DFT results

When LiAgO (No. 65) is calculated with PBEsol (remark: doubtful: the cell and its end members may not have kept one structure), the E_mix (ref. Li2O and Ag2O, both P42/mnm) is -38.79 meV/atom. When LiAg3O2 (No. 38) is calculated with PBEsol (remark: doubtful: the cell and its end members may not have kept one structure), the E_mix (ref. Li2O and Ag2O, both P42/mnm) is -37.06 meV/atom.